Computed values

We ran r2SCAN+SOC on La3SmN4 (space group Pm-3m) (remark: doubtful: the cells may be in different spin or electronic states, so their differences needn't come from the stated change) and found that its electronic DOS in a window of about ±0.4 eV centered on the Fermi energy is 0.612 states/eV per atom.
We ran r2SCAN on a neutral N interstitial in Ni3InSn5 (space group P6/mmm) (27-atom cell) and found that its electronic DOS in a window of about ±0.4 eV centered on the Fermi energy is 0.506 states/eV per atom.
When a neutral O interstitial in La4Te2SeS (space group P2/m) (32-atom cell) is calculated with HSE06, the electronic DOS in a window of about ±0.4 eV centered on the Fermi energy is 0.384 states/eV per atom.
When a neutral vacant palladium site (VPd) (4-fold site) in CaPd2Zn2 (space group I4/mmm, #139) (30-atom host supercell) is calculated with r2SCAN, the electronic DOS in a window of about ±0.4 eV centered on the Fermi energy is 0.338 states/eV per atom.
We ran HSE06 on a substitutional tin impurity at the aluminum site (SnAl) in InAlTe3 (space group R3m, #160) (1 of 7 replaced) and found that its electronic DOS in a window of about ±0.4 eV centered on the Fermi energy is 0.164 states/eV per atom.
We ran MS1 on Y3Ru2Al9 (space group Immm) and found that its electronic DOS in a window of about ±0.4 eV centered on the Fermi energy is 0.380 states/eV per atom.
We ran r2SCAN on a neutral Cu-on-Ru antisite in Sc4RuCu2Zn (space group R-3m) (32-atom cell) and found that its electronic DOS in a window of about ±0.4 eV centered on the Fermi energy is 0.650 states/eV per atom.
When Ti4Zn (space group I4/mmm, #139) is calculated with HSE06, the electronic DOS in a window of about ±0.4 eV centered on the Fermi energy is 0.788 states/eV per atom.
We ran AM05 on Ca2Pd3Ga (space group R-3m, #166) and found that its electronic DOS in a window of about ±0.4 eV centered on the Fermi energy is 0.392 states/eV per atom.
We ran optB88-vdW on Al substituting for Nb (5-fold site) in gamma-Nb4N3 (space group I4/mmm) (1 in 20) and found that its electronic DOS in a window of about ±0.4 eV centered on the Fermi energy is 0.409 states/eV per atom.
When Nb2PtGa3 (space group P6_3/mmc, #194) is calculated with MS0, the electronic DOS in a window of about ±0.4 eV centered on the Fermi energy is 0.355 states/eV per atom.
When a substitutional silver impurity at the palladium site (AgPd) (site 1 of 2) in D022 NbPd3 (space group I4/mmm, #139) (1 of 27 replaced) is calculated with r2SCAN, the electronic DOS in a window of about ±0.4 eV centered on the Fermi energy is 0.485 states/eV per atom.
When Hf substituting for Ca in Ca2Pd4Ge3Si (space group C222) (1 in 6) is calculated with HISS, the electronic DOS in a window of about ±0.4 eV centered on the Fermi energy is 0.340 states/eV per atom.
We ran HSEsol on a neutral vacant silicon site (VSi) (site 4 of 4) in Sn2Si4C3Ge3 (space group P1, #1) (24-atom host supercell) and found that its electronic DOS in a window of about ±0.4 eV centered on the Fermi energy is 0.139 states/eV per atom.
When Pb substituting for Ge (site 2 of 2) in SrCaRh2Ge2 (space group P4mm) (25% Pb) is calculated with vdW-DF3-opt1, the electronic DOS in a window of about ±0.4 eV centered on the Fermi energy is 0.607 states/eV per atom.
When MnAu2Ga (space group Fm-3m, #225) is calculated with PBEsol, the electronic DOS in a window of about ±0.4 eV centered on the Fermi energy is 0.408 states/eV per atom, the spin polarization near E_F is -18.84 % and the largest single-site spin moment (m_max) is 3.832 μB.